DFT results

- WPt2S6 in C2/m: rVV10 enthalpy of formation -0.39 eV/atom
- BaRh₂Zn₃ in No. 191: SevenNet-0 (machine-learned potential) (remark: doubtful: it relaxed to a cell whose proportions differ from the given one's by over 8%) enthalpy of formation -0.40 eV/atom